Fe_Ga (next to 1 Ga, 2 Se and 1 Te) in monoclinic Ga3 Se1 Te2 (C2/m, No. 12) (1 in 18) was studied in DFT-PBE (remark: doubtful: it includes the strain energy of another functional's geometry), where its substitution energy equals 2.19 eV.